DFT results

[HISS] Ge dangling bond (backed by two Si and one Ge) with N in place of the Ge near the interface of SiO2 on relaxed Si0.5Ge0.5(001), d_int = 1.4 Å (in Si0.5Ge0.5, from interface #1) (remark: one site in one model; one charge is only metastable; includes a wider rearrangement of the stack; the same calculation in HSE06 missed its lab check): Fermi level position above the Si0.5Ge0.5 VBM where the stable charge state changes between +2 and +1 = -0.36 eV, Fermi level position above the Si0.5Ge0.5 VBM where the stable charge state changes between +2 and 0 = -0.75 eV, Fermi level position above the Si0.5Ge0.5 VBM where the stable charge state changes between +1 and 0 = -1.14 eV